DFT results

Zr₄AlN₃ (P6₃/mmc), Fᵢ by r2SCAN meta-GGA → F binding energy (one added atom) 3.46 eV, volume occupied by a single inserted F atom 3.6 Å³, ΔM_tot of the cell on adding one F atom 0.00 Bohr magnetons
Ni₅Mn (Cmmm), Fᵢ by r2SCAN meta-GGA → F binding energy (one added atom) -0.65 eV, volume occupied by a single inserted F atom 15.8 Å³, ΔM_tot of the cell on adding one F atom 1.3 Bohr magnetons
YMg4Pd (Pmma), interstitial F by r2SCAN meta-GGA → F binding energy (one added atom) 4.82 eV, volume occupied by a single inserted F atom 6.1 Å³, ΔM_tot of the cell on adding one F atom 0.00 Bohr magnetons
Sc₅As₄Te (Immm), Fᵢ by DFT-LDA → F binding energy (one added atom) 2.41 eV, volume occupied by a single inserted F atom 10.9 Å³, ΔM_tot of the cell on adding one F atom 0.00 Bohr magnetons
cubic indium sesquioxide, Fᵢ by r2SCAN meta-GGA (remark: may include the filling of a band) → F binding energy (one added atom) 0.34 eV
magnesium heptaboride (MgB₇) (Imma), Fᵢ by DFT (PBEsol) (remark: may include the filling of a band) → F binding energy (one added atom) 1.27 eV
YRh4Ge6 (I-42m), interstitial F by r2SCAN meta-GGA → F binding energy (one added atom) 2.25 eV, volume occupied by a single inserted F atom 7.7 Å³, ΔM_tot of the cell on adding one F atom 0.00 Bohr magnetons
MoZr₄C₅ (R3̄m), Fᵢ by DFT (PBEsol) (remark: with one C atom pushed out of its site) → F binding energy (one added atom) 2.35 eV, volume occupied by a single inserted F atom 15.8 Å³
NbIrGe (Pnma), interstitial F by DFT-LDA → F binding energy (one added atom) 0.28 eV, volume occupied by a single inserted F atom 9.2 Å³, ΔM_tot of the cell on adding one F atom 0.00 Bohr magnetons
PtS-type platinum monoxide, Fᵢ by r2SCAN meta-GGA → F binding energy (one added atom) -0.17 eV, volume occupied by a single inserted F atom 7.8 Å³, ΔM_tot of the cell on adding one F atom 0.00 Bohr magnetons
Fe₅B₂ (Cmmm), Fᵢ by r2SCAN meta-GGA → F binding energy (one added atom) -0.52 eV, volume occupied by a single inserted F atom 15.7 Å³, ΔM_tot of the cell on adding one F atom 2.23 Bohr magnetons
Ti₅O₂ (C2/c), Fᵢ by r2SCAN meta-GGA → F binding energy (one added atom) 3.22 eV, volume occupied by a single inserted F atom 4.3 Å³, ΔM_tot of the cell on adding one F atom 0.00 Bohr magnetons
cubic nickel diphosphide, Fᵢ by r2SCAN meta-GGA → F binding energy (one added atom) 0.25 eV, volume occupied by a single inserted F atom 13.7 Å³, ΔM_tot of the cell on adding one F atom 0.00 Bohr magnetons
Ga₂Ti₃N (P4₁32), Fᵢ by r2SCAN meta-GGA → F binding energy (one added atom) 1.46 eV, volume occupied by a single inserted F atom 11.2 Å³, ΔM_tot of the cell on adding one F atom 0.00 Bohr magnetons
V₂SiO₇ (Pa3̄), Fᵢ by r2SCAN meta-GGA (remark: with the framework broken) → F binding energy (one added atom) 0.06 eV
In₂Te (P3̄m1), Fᵢ by r2SCAN+rVV10 → F binding energy (one added atom) 2.93 eV, volume occupied by a single inserted F atom 20.5 Å³, ΔM_tot of the cell on adding one F atom 0.00 Bohr magnetons
IrPt2 (P-3m1), interstitial F by r2SCAN meta-GGA → F binding energy (one added atom) -1.82 eV, volume occupied by a single inserted F atom 15.7 Å³, ΔM_tot of the cell on adding one F atom 0.00 Bohr magnetons
AgCu₇ (Pmmm), Fᵢ by BEEF-vdW (remark: sensitive to the k-mesh) → F binding energy (one added atom) 1.06 eV
MgHf3N4 (Pm-3m), interstitial F by r2SCAN meta-GGA → F binding energy (one added atom) 0.42 eV, volume occupied by a single inserted F atom 10.3 Å³, ΔM_tot of the cell on adding one F atom 0.00 Bohr magnetons
Pt₄Pd₄Nb (I4/mmm), Fᵢ by MS2 → F binding energy (one added atom) -1.89 eV, volume occupied by a single inserted F atom 15.0 Å³, ΔM_tot of the cell on adding one F atom 0.00 Bohr magnetons
Ti₂HfN₂ (Immm), Fᵢ by r2SCAN meta-GGA → F binding energy (one added atom) 3.36 eV, volume occupied by a single inserted F atom 3.5 Å³, ΔM_tot of the cell on adding one F atom 0.00 Bohr magnetons
TaHfC (Pnma), Fᵢ by r2SCAN meta-GGA → F binding energy (one added atom) 2.52 eV, volume occupied by a single inserted F atom 5.2 Å³, ΔM_tot of the cell on adding one F atom 0.00 Bohr magnetons
Fe₄Y₃HoGe₈O₂₈ (P1), Fᵢ by r2SCAN+U (remark: 4f moments left out) → F binding energy (one added atom) 0.76 eV, volume occupied by a single inserted F atom -5.3 Å³, ΔM_tot of the cell on adding one F atom 1 Bohr magnetons
TaTi₄C₄ (I4/m), Fᵢ by r2SCAN meta-GGA → F binding energy (one added atom) 3.75 eV, volume occupied by a single inserted F atom 2.4 Å³, ΔM_tot of the cell on adding one F atom 0.00 Bohr magnetons
CdHgTeSe (R3m), Fᵢ by r2SCAN+rVV10 → F binding energy (one added atom) 2.49 eV, volume occupied by a single inserted F atom -2.9 Å³, ΔM_tot of the cell on adding one F atom 0.00 Bohr magnetons
IrSc₆O₁₂ (R3̄), Fᵢ by r2SCAN meta-GGA (remark: with the framework broken) → F binding energy (one added atom) 0.76 eV
CdHg₂Te₂S (Cmc2₁), Fᵢ by r2SCAN+rVV10 (remark: may include the filling of a band) → F binding energy (one added atom) 1.92 eV
HgSb₂ (P3̄m1), Fᵢ by r2SCAN meta-GGA → F binding energy (one added atom) 2.32 eV, volume occupied by a single inserted F atom 27.2 Å³, ΔM_tot of the cell on adding one F atom 0.00 Bohr magnetons
TiHfN₂ (R3̄m), Fᵢ by r2SCAN meta-GGA → F binding energy (one added atom) -0.69 eV, volume occupied by a single inserted F atom 13.6 Å³, ΔM_tot of the cell on adding one F atom 0.00 Bohr magnetons
Hf₅Si₃ (P6₃/mcm), Fᵢ by r2SCAN meta-GGA → F binding energy (one added atom) 3.96 eV, volume occupied by a single inserted F atom 2.0 Å³, ΔM_tot of the cell on adding one F atom 0.00 Bohr magnetons
ZnNiSb (F4̄3m), Fᵢ by r2SCAN meta-GGA → F binding energy (one added atom) 0.85 eV, volume occupied by a single inserted F atom 6.8 Å³, ΔM_tot of the cell on adding one F atom 0.00 Bohr magnetons
InNi₄Er (F4̄3m), Fᵢ by r2SCAN meta-GGA (remark: 4f moments left out) → F binding energy (one added atom) 1.22 eV, volume occupied by a single inserted F atom 13.5 Å³, ΔM_tot of the cell on adding one F atom 0.77 Bohr magnetons